DFT results

4H-Ag in P63/mmc, (10-11) surface, ending in half a plane of Ag over Ag and Ag; r2SCAN; surface energy 0.98 J/m² [measured: Ag (Fm-3m): mean surface energy 1.14 J/m²]
(001) BaNiSn3 surface in I4mm, terminated by a half layer of Ba, with Ni beneath; r2SCAN; work function Φ 1.54 eV
(11-20) Fe3Al13 surface in R3c, terminated by a half layer of Al, with 2 Al beneath; r2SCAN; directionally averaged tensile surface stress 3.0 N/m
Ba2AlNbO6 in Fm-3m, antisite Nb on the Al sublattice; r2SCAN with HSE06 band edges (remark: further charges may be stable); number of unpaired electrons (q = +2) 0.00; number of unpaired electrons (q = +1) 1; number of unpaired electrons (q = 0) 2; number of unpaired electrons (q = -1) 3
Ca4GdO(BO3)3 in Cm, neutral vacant Ca site, 4b position, fractional coordinates (0.12, 0.32, 0.33), calcium-rich conditions; r2SCAN; formation energy before relaxation 10.70 eV; total magnetic moment change ΔM 0.0 μ_B
w-AlN, Zn atom occupying an Al lattice site; r2SCAN with HSE06 band edges (remark: further charges may be stable); ZPL of the conduction-band-to-defect transition (initial charge state 0) 4.30 eV; Franck–Condon shift for electron capture at charge 0 0.53 eV; mean energy of the phonons coupled to electron capture by a center of charge 0 79 meV; lower bound on the Huang–Rhys factor S for electron capture in charge state 0 6.7; classical NMP barrier (e⁻ capture, initial charge state 0) 6.72 eV; emission peak energy for radiative electron capture in charge state 0 3.77 eV
MgZnRhO4 in Imma, (101) surface, ending in half a plane of Mg over Zn; r2SCAN; work function Φ 3.72 eV
normal spinel Mg2TiO4 in Fd-3m, antisite Ti on the Mg sublattice; r2SCAN with HSE06 band edges (remark: further charges may be stable); ε(2+/+) − Ev 3.58 eV; Ec − ε(2+/+) 2.72 eV; ε(+/0) − Ev 4.87 eV; Ec − ε(+/0) 1.43 eV
(101) CuMg2AlSe4 surface in I-42m, terminated by a half layer of Cu, with Se beneath, from the bulk band edges; HSE06; conduction band minimum below the vacuum level 3.40 eV
Al5As3S3 in Pmm2, interstitial S; r2SCAN with HSE06 band edges (remark: further charges may be stable); ε(0/2−) − Ev 1.88 eV; Ec − ε(0/2−) 0.42 eV
NiMn0.25Rh0.75F6 in R-3, random alloy; HSE06; theoretical band gap 2.12 eV
GaGeSe in R-3m; HSE06; theoretical monolayer band gap 1.36 eV